Computed values

Within CHGNet 0.3.0 (machine-learned potential), SrV2O6 [C2/m] is found to have a bulk modulus of 61 GPa.
Within PBEsol, trigonal SrLi2Te2 [#164] is found to have a bulk modulus of 31 GPa.
Within PET-OMAD-S (machine-learned potential), Sr2MgCu [P4mm] is found to have a bulk modulus of 23 GPa.
Within PET-MAD-S 1.6+D3(BJ) (machine-learned potential), AlGa3Se4Te2 [Cm] is found to have a bulk modulus of 32 GPa.